First-principles data

formula	space group	theory	result
Ca3Zn3Al8	Immm	r²SCAN	unscreened Drude plasma energy 4.37 eV; smallest principal Drude plasma energy ħω_p 3.64 eV; lowest-energy plasmon 13.29 eV; −ε′/ε″ (633 nm) 0.09; fraction of incident sunlight absorbed by an opaque specimen 34 %; luminous transmittance of a 10 nm thick film 14 %
Pd9AgAl2	P4/mmm, no. 123	r²SCAN	unscreened Drude plasma energy 4.22 eV; smallest principal Drude plasma energy ħω_p 4.13 eV; −ε′/ε″ (633 nm) 0.49; fraction of incident sunlight absorbed by an opaque specimen 32 %; luminous transmittance of a 10 nm thick film 24 %; hyperbolic bandwidth 0.00 eV
Ba3Au2Ge2	Immm, no. 71	r²SCAN	unscreened Drude plasma energy 2.35 eV; smallest principal Drude plasma energy ħω_p 2.04 eV; lowest-energy plasmon 10.09 eV; fraction of incident sunlight absorbed by an opaque specimen 56 %; luminous transmittance of a 10 nm thick film 37 %; hyperbolic bandwidth 0.00 eV
Ba5AgIn4	P4/mmm	r²SCAN	unscreened Drude plasma energy 3.77 eV; smallest principal Drude plasma energy ħω_p 3.09 eV; lowest-energy plasmon 9.09 eV; −ε′/ε″ (633 nm) 0.51; fraction of incident sunlight absorbed by an opaque specimen 38 %; luminous transmittance of a 10 nm thick film 35 %
SrPdZnSb2	P4/nmm, no. 129	r²SCAN	unscreened Drude plasma energy 3.34 eV; smallest principal Drude plasma energy ħω_p 1.03 eV; lowest-energy plasmon 12.96 eV; fraction of incident sunlight absorbed by an opaque specimen 50 %; luminous transmittance of a 10 nm thick film 35 %; hyperbolic bandwidth 0.64 eV
Er3Ni6Ga2	Im-3m, no. 229	r²SCAN	unscreened Drude plasma energy 2.26 eV; lowest-energy plasmon 14.72 eV; −ε′/ε″ (633 nm) 0.52; fraction of incident sunlight absorbed by an opaque specimen 38 %; luminous transmittance of a 10 nm thick film 21 %; average imaginary part of the interband relative permittivity (800–2500 nm) 47
Sc3Ta2NbC6	C2/m	r²SCAN	unscreened Drude plasma energy 3.61 eV; smallest principal Drude plasma energy ħω_p 3.46 eV; lowest-energy plasmon 21.65 eV; fraction of incident sunlight absorbed by an opaque specimen 51 %; luminous transmittance of a 10 nm thick film 30 %; hyperbolic bandwidth 0.00 eV
CaMgCuAl	C2/m, no. 12	r²SCAN	unscreened Drude plasma energy 4.85 eV; smallest principal Drude plasma energy ħω_p 3.92 eV; lowest-energy plasmon 11.95 eV; −ε′/ε″ (633 nm) 1.0; fraction of incident sunlight absorbed by an opaque specimen 25 %; luminous transmittance of a 10 nm thick film 32 %
Rh4SiAs3	Pm, no. 6	r²SCAN	unscreened Drude plasma energy 3.06 eV; smallest principal Drude plasma energy ħω_p 2.23 eV; lowest-energy plasmon 21.05 eV; fraction of incident sunlight absorbed by an opaque specimen 50 %; luminous transmittance of a 10 nm thick film 21 %; hyperbolic bandwidth 0.00 eV
Ca2Ru2Ga	Immm, no. 71	r²SCAN	unscreened Drude plasma energy 4.75 eV; smallest principal Drude plasma energy ħω_p 1.95 eV; lowest-energy plasmon 12.14 eV; fraction of incident sunlight absorbed by an opaque specimen 45 %; luminous transmittance of a 10 nm thick film 28 %; hyperbolic bandwidth 0.27 eV
Nb7Pt	R-3m, no. 166	r²SCAN	unscreened Drude plasma energy 5.21 eV; smallest principal Drude plasma energy ħω_p 5.09 eV; lowest-energy plasmon 11.60 eV; −ε′/ε″ (633 nm) 0.39; fraction of incident sunlight absorbed by an opaque specimen 31 %; luminous transmittance of a 10 nm thick film 16 %
Y6GeSb3Se2	C2/m, no. 12	r2SCAN+rVV10	unscreened Drude plasma energy 3.08 eV; smallest principal Drude plasma energy ħω_p 3.03 eV; lowest-energy plasmon 0.82 eV; transparency window width above the plasmon energy 0.17 eV; fraction of incident sunlight absorbed by an opaque specimen 62 %; luminous transmittance of a 10 nm thick film 40 %
ThRh2Ga	P63/mmc, no. 194	r²SCAN	unscreened Drude plasma energy 4.07 eV; smallest principal Drude plasma energy ħω_p 3.49 eV; lowest-energy plasmon 14.45 eV; fraction of incident sunlight absorbed by an opaque specimen 42 %; luminous transmittance of a 10 nm thick film 22 %; hyperbolic bandwidth 0.00 eV
Pd4AgZn15	P4/mmm, no. 123	r²SCAN	unscreened Drude plasma energy 7.86 eV; smallest principal Drude plasma energy ħω_p 7.22 eV; lowest-energy plasmon 13.20 eV; −ε′/ε″ (633 nm) 0.97; fraction of incident sunlight absorbed by an opaque specimen 21 %; luminous transmittance of a 10 nm thick film 30 %
DyPdPb	P-62m	r²SCAN	unscreened Drude plasma energy 3.10 eV; smallest principal Drude plasma energy ħω_p 1.76 eV; lowest-energy plasmon 13.23 eV; −ε′/ε″ (633 nm) 0.05; fraction of incident sunlight absorbed by an opaque specimen 44 %; luminous transmittance of a 10 nm thick film 27 %
Ti2TaPb	P4/mmm	r²SCAN	unscreened Drude plasma energy 3.89 eV; smallest principal Drude plasma energy ħω_p 3.80 eV; lowest-energy plasmon 17.14 eV; fraction of incident sunlight absorbed by an opaque specimen 45 %; luminous transmittance of a 10 nm thick film 21 %; hyperbolic bandwidth 0.00 eV
Ca2RhPdSn4	Amm2, no. 38	r²SCAN	unscreened Drude plasma energy 4.54 eV; smallest principal Drude plasma energy ħω_p 4.06 eV; lowest-energy plasmon 13.38 eV; fraction of incident sunlight absorbed by an opaque specimen 45 %; luminous transmittance of a 10 nm thick film 30 %; hyperbolic bandwidth 0.00 eV
Ca2IrZn3Ge4	P-4m2, no. 115	r²SCAN	unscreened Drude plasma energy 5.01 eV; smallest principal Drude plasma energy ħω_p 3.50 eV; lowest-energy plasmon 14.81 eV; −ε′/ε″ (633 nm) 0.26; fraction of incident sunlight absorbed by an opaque specimen 37 %; luminous transmittance of a 10 nm thick film 33 %
Mg4Ag3In2	C2/m, no. 12	r²SCAN	unscreened Drude plasma energy 6.69 eV; smallest principal Drude plasma energy ħω_p 6.38 eV; lowest-energy plasmon 10.22 eV; −ε′/ε″ (633 nm) 1.3; fraction of incident sunlight absorbed by an opaque specimen 19 %; luminous transmittance of a 10 nm thick film 20 %
Ba4AsI2Cl	P2/m, no. 10	r2SCAN+rVV10	unscreened Drude plasma energy 3.00 eV; smallest principal Drude plasma energy ħω_p 2.77 eV; lowest-energy plasmon 1.66 eV; transparency window width above the plasmon energy 0.60 eV; fraction of incident sunlight absorbed by an opaque specimen 62 %; luminous transmittance of a 10 nm thick film 83 %
VMoB4	Immm, no. 71	r²SCAN	unscreened Drude plasma energy 5.74 eV; smallest principal Drude plasma energy ħω_p 5.37 eV; −ε′/ε″ (633 nm) 1.0; fraction of incident sunlight absorbed by an opaque specimen 28 %; luminous transmittance of a 10 nm thick film 26 %; hyperbolic bandwidth 0.00 eV
Ni4AuGa3	P4/mmm, no. 123	r²SCAN	unscreened Drude plasma energy 5.30 eV; smallest principal Drude plasma energy ħω_p 5.24 eV; lowest-energy plasmon 15.00 eV; −ε′/ε″ (633 nm) 0.31; fraction of incident sunlight absorbed by an opaque specimen 39 %; luminous transmittance of a 10 nm thick film 33 %
Fe3Al2Ge	P63/mmc	r²SCAN	unscreened Drude plasma energy 2.22 eV; lowest-energy plasmon 19.03 eV; fraction of incident sunlight absorbed by an opaque specimen 47 %; luminous transmittance of a 10 nm thick film 19 %; hyperbolic bandwidth 0.00 eV; average imaginary part of the interband relative permittivity (800–2500 nm) 30
BaCu2Ga3	P6/mmm	r²SCAN	unscreened Drude plasma energy 5.69 eV; smallest principal Drude plasma energy ħω_p 5.58 eV; lowest-energy plasmon 12.33 eV; −ε′/ε″ (633 nm) 0.72; fraction of incident sunlight absorbed by an opaque specimen 33 %; luminous transmittance of a 10 nm thick film 26 %